Computed values

[r2SCAN] Ni2Ga3 (space group P-3m1): near-Fermi-level density of states (DOS, window half-width ≈ 0.2 eV) = 0.265 states/eV per atom